Simulation summary

Formula, Symmetry, Case, Functional, Result
Hf₅TiN₅, C2/m, -, SCAN+rVV10, electronic DOS in a window of about ±0.4 eV centered on the Fermi energy 0.376 states/eV per atom
magnesium acetylide (MgC₂), -, "slab model of the (110) surface, film thickness ~14 Å", DFT-r2SCAN, E_vac − E_VBM 6.61 eV
ordered Hf₀.₅Zr₁.₅Au, P4mm, "(110) surface plane, d_slab = 4.6 Å", MGGAC, electron work function 4.10 eV
YRu₂GeSi, -, "slab model of the (100) surface, thickness ≈ 8 Å, Co substituted for the outermost Ru", DFT-HSE06, highest spin magnetic moment among all atomic sites 1.931 μB